- double perovskite NaNd<sub>2</sub>IrO<sub>6</sub>: DFT-r2SCAN rms displacement at 298 K (Ir, a) 0.061 Å, rms displacement at 298 K (Ir, b) 0.059 Å, rms displacement at 298 K (Ir, c) 0.060 Å, rms displacement at 298 K (O, a) 0.090 Å, rms displacement at 298 K (O, b) 0.083 Å, rms displacement at 298 K (O, c) 0.090 Å
- Zn<sub>3</sub>Al<sub>2</sub>S<sub>6</sub> (space group R3): DFT-r2SCAN rms displacement at 298 K (Zn, c) 0.111 Å, rms displacement at 298 K (Zn, perpendicular to c) 0.106 Å, rms displacement at 298 K (Al, c) 0.093 Å, rms displacement at 298 K (Al, perpendicular to c) 0.096 Å, rms displacement at 298 K (S, c) 0.097 Å, rms displacement at 298 K (S, perpendicular to c) 0.098 Å
- CaIrO<sub>3</sub> (calcium iridate) (space group Cmcm): DFT-r2SCAN rms displacement at 298 K (Ca, a) 0.068 Å, rms displacement at 298 K (Ca, b) 0.075 Å, rms displacement at 298 K (Ca, c) 0.083 Å, rms displacement at 298 K (Ir, a) 0.047 Å, rms displacement at 298 K (Ir, b) 0.054 Å, rms displacement at 298 K (Ir, c) 0.051 Å
- SmB3O6 (space group C2/c): DFT-r2SCAN rms displacement at 298 K (O, a) 0.090 Å, rms displacement at 298 K (O, b) 0.084 Å, rms displacement at 298 K (O, c) 0.097 Å
- InTeI (space group P2<sub>1</sub>/c): r2SCAN+rVV10 rms displacement at 298 K (In, a) 0.194 Å, rms displacement at 298 K (In, b) 0.139 Å, rms displacement at 298 K (In, c) 0.144 Å, rms displacement at 298 K (Te, a) 0.166 Å, rms displacement at 298 K (Te, b) 0.150 Å, rms displacement at 298 K (Te, c) 0.142 Å
- Be<sub>2</sub>GeSiN<sub>4</sub> (space group I-4): DFT-r2SCAN rms displacement at 298 K (N, c) 0.055 Å, rms displacement at 298 K (N, perpendicular to c) 0.055 Å
- BaPbGeO<sub>4</sub> (space group P2<sub>1</sub>2<sub>1</sub>2<sub>1</sub>): DFT-r2SCAN rms displacement at 298 K (Ge, a) 0.083 Å, rms displacement at 298 K (Ge, b) 0.090 Å, rms displacement at 298 K (Ge, c) 0.079 Å, rms displacement at 298 K (O, a) 0.116 Å, rms displacement at 298 K (O, b) 0.116 Å, rms displacement at 298 K (O, c) 0.122 Å
- CeB<sub>2</sub>O<sub>4</sub>Cl (space group P-1): r2SCAN+U rms displacement at 298 K (Ce, a) 0.076 Å, rms displacement at 298 K (Ce, b) 0.075 Å, rms displacement at 298 K (Ce, c) 0.087 Å, rms displacement at 298 K (B, a) 0.070 Å, rms displacement at 298 K (B, b) 0.072 Å, rms displacement at 298 K (B, c) 0.104 Å
- Cu<sub>6</sub>GeWS<sub>8</sub> (space group P6<sub>3</sub>mc): DFT-r2SCAN rms displacement at 298 K (Cu, c) 0.112 Å, rms displacement at 298 K (Cu, perpendicular to c) 0.116 Å, rms displacement at 298 K (Ge, c) 0.081 Å, rms displacement at 298 K (Ge, perpendicular to c) 0.086 Å, rms displacement at 298 K (W, c) 0.078 Å, rms displacement at 298 K (W, perpendicular to c) 0.082 Å
- CsLa<sub>2</sub>CuSe<sub>4</sub> (space group Cmcm): r2SCAN+rVV10 rms displacement at 298 K (Cs, a) 0.119 Å, rms displacement at 298 K (Cs, b) 0.116 Å, rms displacement at 298 K (Cs, c) 0.137 Å, rms displacement at 298 K (La, a) 0.086 Å, rms displacement at 298 K (La, b) 0.095 Å, rms displacement at 298 K (La, c) 0.097 Å
- SrNi<sub>2</sub>V<sub>2</sub>O<sub>8</sub> (space group R-3): r2SCAN+U rms displacement at 298 K (O, c) 0.097 Å, rms displacement at 298 K (O, perpendicular to c) 0.095 Å
- Sr<sub>2</sub>MnGe<sub>2</sub>O<sub>7</sub> (space group P-42<sub>1</sub>m): r2SCAN+U rms displacement at 298 K (Sr, c) 0.100 Å, rms displacement at 298 K (Sr, perpendicular to c) 0.114 Å, rms displacement at 298 K (Mn, c) 0.107 Å, rms displacement at 298 K (Mn, perpendicular to c) 0.091 Å, rms displacement at 298 K (Ge, c) 0.077 Å, rms displacement at 298 K (Ge, perpendicular to c) 0.088 Å
- BaPtGeO<sub>6</sub> (space group P312): DFT-r2SCAN rms displacement at 298 K (Ba, c) 0.078 Å, rms displacement at 298 K (Ba, perpendicular to c) 0.106 Å, rms displacement at 298 K (Pt, c) 0.075 Å, rms displacement at 298 K (Pt, perpendicular to c) 0.064 Å, rms displacement at 298 K (Ge, c) 0.088 Å, rms displacement at 298 K (Ge, perpendicular to c) 0.070 Å
- Ca<sub>2</sub>SeS (space group R-3m): DFT-r2SCAN rms displacement at 298 K (Ca, c) 0.092 Å, rms displacement at 298 K (Ca, perpendicular to c) 0.092 Å, rms displacement at 298 K (Se, c) 0.087 Å, rms displacement at 298 K (Se, perpendicular to c) 0.087 Å, rms displacement at 298 K (S, c) 0.089 Å, rms displacement at 298 K (S, perpendicular to c) 0.089 Å
- K<sub>3</sub>Y(BO<sub>3</sub>)<sub>2</sub> (space group Pnnm): DFT-r2SCAN rms displacement at 298 K (K, a) 0.204 Å, rms displacement at 298 K (K, b) 0.128 Å, rms displacement at 298 K (K, c) 0.118 Å, rms displacement at 298 K (Y, a) 0.107 Å, rms displacement at 298 K (Y, b) 0.075 Å, rms displacement at 298 K (Y, c) 0.073 Å
- NaLa<sub>2</sub>(CO<sub>3</sub>)<sub>3</sub>F (space group P-6m2): DFT-r2SCAN rms displacement at 298 K (O, c) 0.122 Å, rms displacement at 298 K (O, perpendicular to c) 0.100 Å, rms displacement at 298 K (F, c) 0.082 Å, rms displacement at 298 K (F, perpendicular to c) 0.164 Å